Relaxed structures from a DFT study of these cases:
- interstitial P in Ti2N (P42/mnm); P takes a site of N and pushes that atom out
- a neutral N vacancy in Ti2N (P42/mnm)
- P trapped at a vacancy of N in Ti2N (P42/mnm)
- a neutral Ti vacancy in Ti2N (P42/mnm)
- P trapped at a vacancy of Ti in Ti2N (P42/mnm)
- P migration by the interstitial mechanism in Ti2N (P42/mnm); at rest P takes a site of N and pushes that atom out

They can include metastable forms, forms that only their symmetry keeps from distorting, and reference structures, such as a clean host or a free molecule. Many lattices were held, and may come from another functional. Learned potentials proposed many of the starting structures, and made any amorphous part.

A supercell (32 N, 1 P and 64 Ti atoms), relaxed in r2SCAN:
97
Lattice="0 9.8862 6.0565 9.8862 0 -6.0565 0 9.8862 -6.0565" pbc="T T T"
Ti 9.124 10.932 -10.521
Ti 8.392 8.446 -9.088
Ti 6.393 11.243 -8.877
Ti 8.916 5.997 -7.585
N 7.413 7.425 -7.574
Ti 5.894 8.828 -7.558
Ti 3.96 10.916 -7.559
Ti 9.021 11.021 -7.607
N 7.413 12.374 -7.506
Ti 8.913 15.899 -7.54
Ti 8.415 3.586 -6.247
Ti 6.421 6.41 -6.057
Ti 3.444 8.442 -6.062
Ti 8.38 8.472 -6.056
N 4.935 9.876 -6.056
N 9.884 9.896 -6.061
Ti 1.542 11.285 -6.078
Ti 6.439 11.308 -6.039
Ti 8.371 13.436 -6.014
N 4.937 14.833 -6.047
Ti 6.441 16.273 -6.05
P 7.348 2.446 -4.569
Ti 8.895 5.997 -4.563
Ti 0.994 8.817 -4.561
Ti 3.989 10.912 -4.551
Ti 5.777 4.048 -4.545
Ti 3.941 5.997 -4.549
N 2.469 7.404 -4.545
N 7.413 7.432 -4.545
Ti 5.917 8.853 -4.55
Ti 8.925 10.925 -4.543
N 2.485 12.345 -4.543
N 7.415 12.358 -4.546
Ti 5.913 13.8 -4.544
Ti 3.977 15.875 -4.542
Ti 8.915 15.878 -4.543
N 7.413 17.309 -4.541
Ti 6.428 11.313 -3.061
Ti 8.41 13.403 -3.059
Ti 3.421 3.522 -3.031
N 0.008 4.955 -3.038
N 4.908 4.978 -2.986
N 9.865 5.052 -3.033
Ti 1.494 6.373 -3.026
Ti 6.412 6.415 -3.032
Ti 3.454 8.432 -3.027
Ti 8.387 8.458 -3.035
N 0.061 9.767 -2.991
N 4.939 9.865 -3.041
N 9.885 9.886 -3.032
Ti 1.628 11.219 -3.017
N 0.031 12.358 -2.984
Ti 3.461 13.386 -3.038
N 4.944 14.835 -3.034
Ti 1.5 16.26 -3.03
Ti 6.441 16.272 -3.036
Ti 8.337 3.635 -2.881
N 7.416 12.36 -1.592
Ti 0.924 13.712 -1.551
N 2.475 2.478 -1.513
Ti 0.975 3.911 -1.529
Ti 5.877 3.915 -1.489
Ti 3.953 5.984 -1.491
N 2.47 7.4 -1.512
N 7.412 7.43 -1.512
Ti 0.984 8.818 -1.478
Ti 5.908 8.835 -1.528
Ti 3.986 10.903 -1.528
Ti 8.938 10.93 -1.531
N 2.498 12.345 -1.507
Ti 5.905 13.806 -1.537
Ti 3.963 15.881 -1.533
N 2.464 17.296 -1.517
Ti 6.386 11.239 -0.223
Ti 3.431 3.512 0.016
N 0.027 4.949 0.019
Ti 1.503 6.358 0.008
Ti 3.439 8.436 0.003
Ti 8.392 8.459 0.01
N 4.915 9.854 0.013
Ti 1.533 11.291 0.029
Ti 3.419 13.411 -0.002
N 0.011 14.83 -0.005
N 4.913 14.86 -0.049
Ti 1.501 16.248 -0.01
N 2.468 7.405 1.516
Ti 0.972 8.842 1.519
Ti 5.911 8.842 1.512
Ti 3.98 10.941 1.517
N 2.473 12.361 1.515
Ti 0.968 13.792 1.51
Ti 0.879 3.786 1.579
Ti 3.437 8.442 3.028
N 4.915 9.859 3.019
Ti 1.49 11.327 3.023
Ti 0.976 8.839 4.529
N 0.009 9.882 6.041

A supercell (32 N, 1 P and 64 Ti atoms), relaxed in r2SCAN:
97
Lattice="0 9.8862 6.0565 9.8862 0 -6.0565 0 9.8862 -6.0565" pbc="T T T"
Ti 8.9 10.914 -10.601
N 9.885 4.952 -9.076
Ti 8.351 8.489 -9.103
Ti 6.411 11.307 -9.087
Ti 8.978 6.08 -7.56
N 7.393 7.443 -7.578
Ti 5.883 8.854 -7.574
Ti 3.964 10.919 -7.57
Ti 8.895 10.934 -7.593
N 7.38 12.343 -7.529
Ti 8.866 15.944 -7.369
Ti 8.356 3.517 -6.073
Ti 6.422 6.393 -6.072
Ti 8.274 8.572 -6.073
N 4.935 9.893 -6.055
N 9.848 9.998 -6.057
Ti 1.506 11.3 -6.072
N 4.946 14.824 -6.057
Ti 3.45 8.458 -6.04
Ti 6.418 11.327 -6.038
Ti 8.368 13.404 -6.036
N 9.885 14.833 -5.988
Ti 6.429 16.279 -6.04
Ti 8.953 6.158 -4.774
N 7.383 2.45 -4.584
Ti 5.882 3.884 -4.542
Ti 3.978 5.983 -4.539
N 2.475 7.421 -4.537
N 7.391 7.453 -4.542
Ti 0.96 8.845 -4.534
Ti 5.883 8.853 -4.534
Ti 3.967 10.917 -4.538
Ti 8.91 10.954 -4.516
N 2.496 12.326 -4.532
N 7.406 12.373 -4.535
Ti 5.915 13.801 -4.533
Ti 4.016 15.881 -4.533
Ti 8.911 15.89 -4.513
N 7.401 17.313 -4.533
Ti 8.256 3.392 -3.031
Ti 3.449 3.499 -3.031
N 4.949 4.944 -3.035
P 9.862 4.962 -3.04
Ti 1.537 6.347 -3.05
Ti 6.472 6.353 -3.04
Ti 3.432 8.461 -3.022
Ti 8.366 8.486 -3.007
N 0.001 9.875 -3.017
N 4.934 9.89 -3.023
N 9.885 9.882 -3.039
Ti 1.491 11.305 -3.023
Ti 6.434 11.329 -3.026
Ti 3.438 13.408 -3.028
Ti 8.378 13.412 -3.023
N 4.95 14.831 -3.023
Ti 6.449 16.267 -3.021
Ti 1.65 16.354 -3.013
Ti 0.986 3.873 -1.555
N 2.483 2.452 -1.526
Ti 5.898 3.898 -1.519
Ti 4.005 5.979 -1.531
N 2.486 7.402 -1.523
N 7.383 7.438 -1.521
Ti 0.892 8.757 -1.461
Ti 5.906 8.854 -1.516
Ti 3.98 10.93 -1.516
Ti 8.916 10.935 -1.516
N 2.493 12.335 -1.522
N 7.41 12.366 -1.518
Ti 5.904 13.79 -1.52
Ti 3.99 15.883 -1.515
N 2.493 17.333 -1.474
Ti 1.017 13.729 -1.334
N 0.017 4.862 -0.071
N 0.002 0.001 0.001
Ti 3.462 3.489 -0.014
Ti 1.614 6.296 -0.026
N 0.013 7.447 -0.041
Ti 3.462 8.457 -0.017
Ti 8.383 8.468 0.014
N 4.941 9.89 -0.002
Ti 1.511 11.306 0.012
Ti 6.43 11.315 -0.018
Ti 3.453 13.387 0.012
N 4.94 14.829 -0.001
Ti 1.508 16.273 0.022
Ti 1.011 3.809 1.342
N 2.504 7.428 1.475
Ti 0.903 8.783 1.454
Ti 5.909 8.852 1.51
Ti 3.976 10.93 1.509
N 2.479 12.345 1.52
Ti 0.98 13.774 1.534
Ti 3.449 8.481 3.02
N 4.931 9.89 3.022
Ti 1.505 11.299 3.023
Ti 0.972 8.865 4.538

A supercell (31 N, 1 P and 64 Ti atoms), relaxed in r2SCAN:
96
Lattice="0 9.8862 6.0565 9.8862 0 -6.0565 0 9.8862 -6.0565" pbc="T T T"
Ti 8.824 10.949 -10.404
Ti 8.409 8.409 -9.064
Ti 6.397 11.36 -9.07
Ti 8.413 13.376 -9.07
Ti 8.883 5.947 -7.562
N 7.414 7.413 -7.565
Ti 5.947 8.882 -7.562
Ti 3.959 10.907 -7.567
N 7.405 12.368 -7.562
Ti 8.866 15.813 -7.567
Ti 8.869 10.904 -7.546
Ti 8.436 3.47 -6.056
N 4.944 4.943 -6.056
Ti 6.408 6.407 -6.056
Ti 3.47 8.436 -6.056
Ti 8.417 8.416 -6.056
P 0.001 9.886 -6.056
N 4.946 9.886 -6.056
Ti 6.406 11.357 -6.056
Ti 8.416 13.367 -6.056
N 7.393 2.494 -4.551
Ti 8.883 5.947 -4.55
N 2.495 7.392 -4.551
Ti 5.948 8.882 -4.55
Ti 8.869 10.904 -4.567
N 7.405 12.368 -4.551
Ti 5.946 3.941 -4.543
Ti 3.941 5.945 -4.543
N 7.414 7.413 -4.547
Ti 3.959 10.907 -4.545
N 2.499 12.384 -4.5
Ti 5.949 13.825 -4.539
Ti 3.939 15.834 -4.539
Ti 8.866 15.814 -4.545
N 7.389 17.274 -4.5
Ti 1.064 8.823 -4.347
N 4.944 0 -3.028
Ti 3.487 3.487 -3.046
N 0.001 4.943 -3.028
N 4.944 4.943 -3.029
Ti 1.474 6.396 -3.013
Ti 6.4 6.4 -3.046
Ti 3.49 8.412 -3.013
Ti 8.41 8.409 -3.049
N 0.001 9.886 -2.958
N 4.944 9.886 -3.028
Ti 1.478 11.364 -3.007
Ti 6.397 11.36 -3.043
Ti 3.487 13.373 -3.01
Ti 8.413 13.376 -3.043
N 4.944 14.829 -3.027
Ti 6.4 16.285 -3.01
Ti 8.824 10.949 -1.708
N 2.498 2.498 -1.555
N 7.389 7.388 -1.555
Ti 5.949 3.938 -1.517
Ti 1.021 3.959 -1.511
Ti 3.939 5.948 -1.517
N 2.482 7.405 -1.505
Ti 1.018 8.868 -1.489
Ti 5.928 8.866 -1.511
Ti 3.94 10.89 -1.506
N 2.474 12.359 -1.509
N 7.392 12.38 -1.505
Ti 1.004 13.825 -1.506
Ti 5.946 13.827 -1.513
Ti 3.941 15.832 -1.513
N 2.495 17.278 -1.505
Ti 1.59 1.59 0
Ti 3.499 3.498 0
N 0 4.945 0
N 4.944 4.943 0
Ti 1.472 6.405 0
Ti 6.388 6.388 0
Ti 8.297 8.296 0
Ti 3.481 8.415 0
N 0.001 9.886 0
N 4.941 9.886 0
Ti 6.416 11.337 0
Ti 1.47 11.356 0
Ti 3.479 13.365 0
N 0.001 14.827 0
Ti 1.451 16.303 0
Ti 1.021 3.958 1.511
N 2.482 7.405 1.506
Ti 1.018 8.868 1.49
Ti 5.928 8.866 1.511
Ti 3.94 10.89 1.506
N 2.473 12.359 1.509
Ti 1.005 13.826 1.506
N 0.001 4.943 3.029
Ti 1.474 6.396 3.014
Ti 3.49 8.412 3.014
N 0 9.886 2.958
Ti 1.477 11.364 3.008
Ti 1.064 8.823 4.347

A supercell (32 N, 1 P and 63 Ti atoms), relaxed in r2SCAN:
96
Lattice="0 9.8862 6.0565 9.8862 0 -6.0565 0 9.8862 -6.0565" pbc="T T T"
Ti 8.855 10.889 -10.627
Ti 8.417 8.422 -9.079
N 4.935 9.887 -9.077
Ti 8.886 5.947 -7.574
N 7.426 7.415 -7.567
Ti 5.959 8.884 -7.582
Ti 8.892 10.894 -7.578
N 7.423 12.355 -7.577
Ti 8.873 15.82 -7.577
Ti 3.946 10.94 -7.546
Ti 8.351 3.514 -6.057
N 4.946 4.948 -6.057
N 9.879 4.908 -6.057
Ti 6.424 6.407 -6.057
Ti 3.536 8.334 -6.056
Ti 8.438 8.427 -6.057
N 5.025 9.864 -6.057
P 2.153 10.311 -6.054
Ti 6.426 11.355 -6.057
Ti 8.415 13.363 -6.057
N 9.878 14.822 -6.057
Ti 6.393 16.265 -6.057
Ti 0.96 8.851 -4.575
Ti 3.949 10.941 -4.567
N 7.393 2.473 -4.543
Ti 5.95 3.947 -4.545
Ti 3.945 5.946 -4.545
Ti 8.886 5.946 -4.54
N 2.468 7.402 -4.545
N 7.426 7.415 -4.546
Ti 5.96 8.884 -4.531
Ti 8.892 10.894 -4.535
N 7.423 12.355 -4.536
Ti 5.955 13.822 -4.543
Ti 8.873 15.82 -4.536
Ti 3.94 15.852 -4.542
N 7.389 17.276 -4.523
N 2.531 12.522 -4.449
Ti 3.507 3.503 -3.101
N 0.014 9.914 -3.066
Ti 1.495 11.377 -3.064
Ti 6.396 1.47 -3.029
Ti 8.416 3.471 -3.042
N 4.956 4.956 -3.021
Ti 1.466 6.405 -3.028
Ti 6.414 6.404 -3.038
Ti 3.475 8.413 -3.029
Ti 8.418 8.422 -3.035
N 4.935 9.887 -3.036
Ti 6.397 11.356 -3.028
Ti 3.507 13.389 -2.956
Ti 8.416 13.357 -3.014
N 0.006 14.819 -3.029
N 4.956 14.842 -3.036
Ti 1.465 16.291 -3.028
Ti 6.414 16.291 -3.019
Ti 3.475 18.299 -3.028
N 2.53 2.637 -1.607
Ti 1.013 3.947 -1.524
Ti 5.955 3.936 -1.514
Ti 3.94 5.966 -1.515
N 2.461 7.416 -1.515
N 7.389 7.39 -1.533
Ti 1.008 8.893 -1.531
Ti 5.929 8.868 -1.513
Ti 3.924 10.879 -1.523
Ti 8.855 10.889 -1.486
N 2.467 12.352 -1.509
N 7.393 12.359 -1.513
Ti 0.998 13.817 -1.507
Ti 5.95 13.833 -1.511
Ti 3.945 15.833 -1.512
N 2.468 17.288 -1.512
Ti 3.451 3.456 0
N 4.922 4.923 0
Ti 1.46 6.402 0
Ti 8.334 8.35 0
Ti 3.46 8.433 0
N 9.616 9.813 0
N 0.005 9.891 0
N 4.931 9.883 0
Ti 1.466 11.347 0
Ti 6.376 11.362 0
Ti 3.476 13.366 0
Ti 1.474 16.262 0
Ti 1.013 3.948 1.524
N 2.461 7.416 1.515
Ti 1.008 8.893 1.531
Ti 5.929 8.868 1.513
Ti 3.924 10.879 1.523
N 2.468 12.352 1.509
Ti 0.999 13.818 1.507
N 0.006 14.818 3.029
N 0.015 9.914 3.067
Ti 1.494 11.378 3.062
Ti 0.961 8.85 4.574

A supercell (32 N, 1 P and 63 Ti atoms), relaxed in r2SCAN:
96
Lattice="0 9.8862 6.0565 9.8862 0 -6.0565 0 9.8862 -6.0565" pbc="T T T"
Ti 8.77 10.89 -10.429
Ti 8.41 8.409 -9.07
N 4.979 9.892 -9.095
Ti 6.419 11.368 -9.069
N 9.878 9.879 -9.018
Ti 8.902 5.94 -7.565
N 7.419 7.396 -7.567
Ti 5.957 8.87 -7.567
Ti 4.03 10.98 -7.584
N 7.405 12.373 -7.554
Ti 8.886 15.833 -7.571
Ti 8.878 10.904 -7.546
Ti 3.374 8.509 -6.15
Ti 8.346 3.514 -6.054
N 4.938 4.947 -6.056
Ti 6.44 6.379 -6.057
Ti 8.402 8.426 -6.055
N 4.899 9.905 -6.061
N 9.88 14.812 -6.054
Ti 6.429 16.295 -6.056
Ti 6.421 11.344 -6.043
Ti 8.4 13.374 -6.049
Ti 3.968 5.991 -4.55
N 2.487 7.401 -4.567
N 7.406 7.407 -4.55
Ti 5.903 8.86 -4.564
Ti 5.94 13.819 -4.551
Ti 3.963 15.855 -4.552
N 7.373 2.491 -4.549
Ti 5.929 3.944 -4.54
Ti 8.9 5.946 -4.547
Ti 8.896 10.907 -4.544
Ti 3.948 10.952 -4.512
N 2.512 12.402 -4.496
N 7.406 12.357 -4.544
Ti 8.9 15.832 -4.535
N 7.435 17.303 -4.542
Ti 0.979 8.788 -4.406
Ti 3.48 3.515 -3.09
Ti 1.491 11.339 -3.051
Ti 1.492 16.227 -3.069
Ti 8.403 3.482 -3.028
N 4.948 4.964 -3.023
Ti 1.489 6.373 -3.019
Ti 6.422 6.401 -3.031
Ti 3.442 8.44 -3.041
Ti 8.38 8.425 -3.042
N 4.928 9.889 -3.039
Ti 6.406 11.347 -3.042
Ti 3.474 13.4 -2.968
Ti 8.394 13.376 -3.028
N -0.001 14.802 -3.028
N 4.955 14.838 -3.038
Ti 6.433 16.278 -3.033
Ti 8.81 10.907 -1.664
N 2.557 2.589 -1.543
Ti 1.011 3.898 -1.526
Ti 5.947 3.946 -1.506
Ti 3.957 5.971 -1.509
N 2.48 7.399 -1.51
N 7.428 7.423 -1.511
Ti 1.008 8.853 -1.495
Ti 5.936 8.871 -1.521
Ti 3.933 10.894 -1.51
N 2.46 12.347 -1.507
N 7.378 12.371 -1.511
Ti 0.977 13.781 -1.503
Ti 5.929 13.819 -1.516
Ti 3.973 15.848 -1.516
N 2.448 17.147 -1.525
P 0.412 0.496 0.033
Ti 3.432 3.469 0.019
N 0.005 4.875 0.001
N 4.943 4.948 -0.002
Ti 1.485 6.354 -0.006
Ti 3.464 8.427 0.001
Ti 8.417 8.467 0.011
N -0.001 9.884 0.005
N 4.948 9.874 -0.01
Ti 1.489 11.325 0.004
Ti 6.41 11.338 -0.006
Ti 3.463 13.377 -0.005
Ti 1.471 16.254 0.022
Ti 1.01 3.901 1.532
N 2.478 7.392 1.503
Ti 0.962 8.809 1.472
Ti 5.955 8.877 1.507
Ti 3.971 10.919 1.48
N 2.458 12.328 1.534
Ti 0.98 13.77 1.513
Ti 3.447 8.467 3.034
N 0.005 9.857 2.972
N 0.011 14.798 3.035
Ti 1.59 11.221 3.157
N 2.564 9.769 4.348
Ti 0.931 8.722 4.431
